HSE06//r2SCAN+rVV10 predicts that the reaction Cl(surface) + HF(g) → F(surface) + HCl(g) on Si(100)(2×1)-Cl (one Cl atop each dimer atom) with 6.8 F per nm² substituted for Cl (in-plane supercell area: 1.18 nm2) (remark: r2SCAN+rVV10 missed its lab check on metals) has an integral reaction energy at this coverage, averaged from zero coverage of -0.19 eV and a coverage-averaged reaction energy, 5.1 nm⁻² → this coverage of -0.17 eV. RPBE//r2SCAN+rVV10 predicts that the reaction O(surface) + 1/2 S2(g) → S(surface) + 1/2 O2(g) on rearranged form of bare monoclinic HfO2(001), after replacing 8.5 O per nm² by S (in-plane supercell area: 1.05 nm2) (remark: not checked against measurements; a rebuilt layer, which a real surface needn't reach) has an integral reaction energy at this coverage, averaged from zero coverage of 1.99 eV. RPBE//r2SCAN+rVV10 gives the reaction H2O(g) → O(surface) + H2(g) on O/Al(111) with 4.8 O atoms nm⁻² adsorbed on the originally clean surface (in-plane supercell area: 0.83 nm2) (remark: r2SCAN+rVV10 missed its lab check) an integral reaction energy at this coverage, averaged from zero coverage of -1.70 eV. rev-vdW-DF2//r2SCAN+rVV10 gives the reaction Cl(g) → Cl(surface) on Cl/Cu(100) with 1.0 Cl atoms nm⁻² adsorbed on the originally clean surface (in-plane supercell area: 1.01 nm2) (remark: r2SCAN+rVV10 missed its lab check) an integral reaction energy at this coverage, averaged from zero coverage of -3.49 eV.